Crystal & Symmetry & Case & Functional & Remark & Result \\
\hline
CsPd$_4$Sb$_2$ & Cmmm & - & r²SCAN+rVV10 & - & volume per atom 24 Å³/atom \\
MnB2O4 & I-4 & - & HSE06 & - & calculated E$_g$^dir 6.01 eV; mass density 3.84 g cm⁻³ \\
CsRbCr$_2$Br$_6$ & Cc & - & r²SCAN+rVV10 & - & largest local moment 3.50 μB; saturation magnetic polarisation J$_s$ 0.00 T; energy change from FM to the most stable non-FM ordering -37 meV per magnetic atom \\
Zr5Ta3C7 & Cm & - & PBE & - & magnetic moment 0.0 Bohr magnetons per atom \\
AgInP$_2$Se$_6$ & R3 & - & HSE06 & - & calculated electronic band gap 1.6 eV \\
C8N4S8 & P-1 & - & r²SCAN+D4 & - & lattice energy U$_L$ 150.5 kJ mol⁻¹ \\
Cd$_2$As$_3$I & C2/c & - & r²SCAN+D4 & - & magnetic moment 0.0 Bohr magnetons per atom \\
Na$_4$Fe$_5$O$_{10}$ & C2/m & - & r²SCAN+U & the magnetic order is undecided & magnetic moment 0.2 Bohr magnetons per atom \\
PbBiO$_2$I & C2/m & - & HSE06 & - & volume per atom 23 Å³/atom \\
CsSbTe$_3$ & P2$_1$/c & - & HSE06 & - & calculated E$_g$^dir 0.94 eV \\
Mg(SO$_3$F)$_2$·2H$_2$O & P-1 & - & r²SCAN+rVV10 & - & volume per atom 11 Å³/atom \\
ZrOsInGa$_4$ & P4/mmm & - & r2SCAN & - & enthalpy of formation -0.3 eV/atom \\
Sr$_4$CaSb$_4$ & Cmce & - & r²SCAN+rVV10 & - & enthalpy of formation -1.2 eV/atom \\
YFeSi & P4/nmm & no spin & r²SCAN+rVV10 & - & mass density 5.50 g cm⁻³; E$_{coh}$ 5.20 eV/atom; DOS(E$_F$) 0.771 per eV per atom \\
Na$_2$Ni$_2$MnCl$_8$ & C2/m & - & r²SCAN+U & - & volume per atom 23 Å³/atom \\
Gd$_5$CuSb$_3$ & P6$_3$/mcm & - & PBE & - & largest local moment 7.31 μB; saturation magnetic polarisation J$_s$ 1.84 T; abs(P(E$_F$)) 23 %; energy change from FM to the most stable non-FM ordering 15 meV per magnetic atom \\
WReCo2Si2 & Imm2 & - & r2SCAN & - & volume per atom 12 Å³/atom \\
LiGdCuI$_5$ & Cc & - & r2SCAN & - & mass density 4.83 g cm⁻³; signed distance to the hull of all other phases (positive above) 35 meV/atom; E$_{coh}$ 3.15 eV/atom \\
hexagonal Cs$_2$AgCrCl$_6$ & - & - & PBE & - & largest local moment 2.73 μB; saturation magnetic polarisation J$_s$ 0.12 T; energy change from FM to the most stable non-FM ordering 0.0 meV per magnetic atom \\
Ag$_3$CuF$_6$ & P2$_1$/c & - & r²SCAN+rVV10 & - & signed distance to the hull of all other phases (positive above) 23 meV/atom; E$_{coh}$ 3.33 eV/atom; DOS(E$_F$) 0.16 per eV per atom \\
ZnCrF4 & P21/c & - & r²SCAN+U & the magnetic order is undecided & largest local moment 3.10 μB; saturation magnetic polarisation J$_s$ 0.64 T; energy change from FM to the most stable non-FM ordering 0.0 meV per magnetic atom \\
NaCrTiO4 & P2/m & - & LDA & - & volume per atom 11 Å³/atom \\
Ba$_2$SiO$_4$ & Imm2 & - & HSE06 & - & calculated electronic band gap 4.7 eV \\
Ta$_3$Mo$_2$C$_4$ & P-3m1 & no spin & r2SCAN & - & mass density 12.43 g cm⁻³; E$_{coh}$ 7.76 eV/atom; DOS(E$_F$) 0.423 per eV per atom \\